Calculated properties

- VMoSiC₃ (space group P3m1, trigonal): PET-MAD-S 1.6 (machine-learned potential) formation energy 0.11 eV atom⁻¹
- Mg₂CoAl (space group P6₃/mmc, hexagonal): DFT (PBEsol) formation energy -0.06 eV atom⁻¹
- Cu₂ZnO₄ (space group I4₁/a, tetragonal): MACE-MPA-0 (machine-learned potential) formation energy -0.83 eV atom⁻¹
- Mg2Sn5S5Se2 (space group R3m): HSE06 hybrid DFT (remark: doubtful: it includes the strain energy of another functional's geometry) formation energy -0.64 eV atom⁻¹
- Mn2CuGa (space group F-43m): PET-OMat-S (machine-learned potential) formation energy 0.02 eV atom⁻¹
- PtSn₄ (space group Ccce, orthorhombic): r2SCAN meta-GGA formation energy -0.22 eV atom⁻¹
- Ba₃MoN₃ (space group Cmcm, orthorhombic): DFT (PBEsol) formation energy -0.78 eV atom⁻¹
- HfSnPtSe₆ (space group P3m1, trigonal): SevenNet-0 (machine-learned potential) (remark: doubtful: it includes the strain energy of another functional's geometry) formation energy -0.69 eV atom⁻¹
- Zr5Ni2Pt (space group P-4m2): GAM formation energy -0.17 eV atom⁻¹
- SrCuZnAs₂ (space group F222, orthorhombic), F222 ordering: vdW-DF2 (remark: doubtful: it includes the strain energy of another functional's geometry) formation energy -0.44 eV atom⁻¹
- ordered CaAuAs₀.₅Sb₀.₅ (space group P3m1, trigonal): DFT-LDA (remark: doubtful: it includes the strain energy of another functional's geometry) formation energy -0.86 eV atom⁻¹
- Rh₄BiP₃S₄ (space group P1, triclinic), P1 site ordering, fraction of unlike pairs = 42%: DFT-LDA (remark: doubtful: it includes the strain energy of another functional's geometry) formation energy -0.73 eV atom⁻¹